In8C [No. 28] | r2SCAN | net magnetic moment 0.00 μB/atom
AsF3 (arsenic trifluoride) [No. 160] | r2SCAN+rVV10 | net magnetic moment 0.00 μB/atom